With rev-vdW-DF2, we obtain for the dissociation of adsorbed CH3C(CH2)N into adsorbed CH3CN and CH2 on the Si-terminated CoSi2(111) surface (remark: not checked against measurements) a reaction energy for separately adsorbed reactants and products of 0.79 eV.
Calculations on CH2NH(ads) → CH2N(ads) + H(ads) on Al-terminated γ-TiAl(110) with RPBE//rev-vdW-DF2 (remark: not checked against measurements) yield a reaction energy for separately adsorbed reactants and products of -1.00 eV.
Calculations on the elementary step *C2H5 → *CH3CH + *H on the Ni/Si-terminated (010) facet of NiSi in the cell setting with b < a < c with r²SCAN+rVV10//rev-vdW-DF2 (remark: not checked against measurements) yield a reaction energy for separately adsorbed reactants and products of -0.16 eV.
With rev-vdW-DF2, we obtain for the reaction Ta(N(CH3)2)3(NH)* → Ta(HN(CH3)2)(N(CH3)2)2N* on N-terminated ε-TaN(10-11) (remark: this method puts whole depositions too far uphill) a reaction energy for separately adsorbed reactants and products of 0.38 eV.
Calculations on the reaction SiHCl3* → SiCl3* + H* on Ru/Si-terminated CsCl-type RuSi(110) with optB88-vdW//rev-vdW-DF2 (remark: not checked against measurements) yield a reaction energy for separately adsorbed reactants and products of -1.22 eV.
With rev-vdW-DF2//r²SCAN+rVV10, we obtain for the etch step (*Si)3SiH + H2O2(g) → (*Si)3Si(OH) + H2O(g) (H2O2 replacing H) on Si(111) with one H on each top Si atom (simulation cell with a 1.15 nm² cross-section parallel to the surface) (remark: not checked against measurements) a net reaction energy including product desorption, relative to the separated reactants of -4.03 eV.
With r²SCAN+rVV10//rev-vdW-DF2, we obtain for AlH2* → AlH* + H* on Ru(0001) (remark: this method puts whole depositions too far uphill) a reaction energy for separately adsorbed reactants and products of -0.15 eV.
Calculations on the etch step *AuF + *F → AuF2(g) (the Au is an adatom, and takes F from the terrace) on Au(111) with 7.7 F per nm² on its terrace (1.16 nm² cell) with RPBE//r²SCAN+rVV10 (remark: not checked against measurements; the initial surface has a lower form; the open-shell product is less sure) yield an overall reaction energy to the desorbed products of -0.46 eV.
With RPBE//rev-vdW-DF2, we obtain for Ni(CO)2(a) → Ni(CO)(a) + CO(a), NiAl(110), Al/Ni termination (remark: this method puts whole depositions too far uphill) a reaction energy for separately adsorbed reactants and products of 0.28 eV.
Calculations on the reaction CHO2* → CHO* + O* at a full inhibitor layer of HCOOH (bound by HCOOH → CHO2* + ½ H2; 7.4 per nm²) on clean tungsten (110) surface (cell footprint 1.48 nm²) with rev-vdW-DF2//r²SCAN+rVV10 (remark: r2SCAN+rVV10 missed its lab check on layers' densities and losses; the products may lie far above their lowest places) yield a reaction energy before product desorption of 1.58 eV.
With rev-vdW-DF2, we obtain for the reaction Rh(C2H4)2(acac)* + H* → Rh(C2H4)2* + Hacac* on Rh(211) (Hacac: acetylacetone (enol), acac: acetylacetonate) (remark: this method puts whole depositions too far uphill; a pose with a barely broken bond is lower) a reaction energy for separately adsorbed reactants and products of -1.16 eV.
With rev-vdW-DF2, we obtain for Mo(NH3)Br4* → Mo(NH2)Br4* + H* on the Mo/N-terminated β-Mo2N(001) surface (remark: this method puts whole depositions too far uphill) a reaction energy for separately adsorbed reactants and products of -0.26 eV.
Calculations on the reaction H(g) + H* → H2(g) (abstraction by a radical) at a surface Si atom on H-terminated 4H-SiC(11-20) (cell cross-section 1.07 nm² parallel to the surface) with ωB97M-V//r²SCAN+rVV10 (remark: not checked against measurements) yield an overall reaction energy, from separated reactants to separated products of -0.53 eV, a pre-desorption reaction energy, from separated reactants to adsorbed products of -0.60 eV and a product desorption energy of 0.07 eV.
With rev-vdW-DF2//r²SCAN+rVV10, we obtain for the reaction O-Zr(NMe2)3* → O-Zr(NMe2)(NMeCH2)* + HNMe2 (hydrogen transfer between ligands; following O-H* + Zr(NMe2)4 → O-Zr(NMe2)3* + HNMe2; the grafted Zr is bonded to two O of the surface) on hydroxylated m-ZrO2(-111) (4.5 bridging OH nm⁻²) (cell cross-section 1.33 nm² parallel to the surface) (remark: not checked against measurements) a reaction energy with products at infinite separation of 2.10 eV, a best-site reaction energy, products separated of 1.96 eV, an energy of reaction to the adsorbed products (desorption not included) of 0.95 eV and a product desorption energy of 1.15 eV.
Calculations on the reaction imidazole → N2C3H3* + H* (by N-H scission) on a-Al2O3 (7.2 OH/nm²) (cell footprint 1.11 nm²) with ωB97M-V//r²SCAN+rVV10 (remark: not checked against measurements; one patch of a glass that a learned potential made; the product is barely a minimum; the slab has a lower form) yield a final-state energy with products adsorbed, relative to reactants at infinite separation of 0.14 eV.
Calculations on the reaction [C2H3O2]* + TiCl4 → Cl* + [C2H3O2]TiCl3 at a full inhibitor layer of acetic acid (bound by AcOH + OH* → C2H3O2* + H2O; 3.4 per nm²), less one molecule per cell, on a-SiO2 (4.1 OH/nm²) (cell footprint 1.45 nm²) with r²SCAN+rVV10 (remark: not checked against measurements; one patch of a glass that a learned potential made; the slab has a lower form) yield a final-state energy with products adsorbed, relative to reactants at infinite separation of -0.64 eV and an energy of the separated products relative to the separated reactants of 0.26 eV.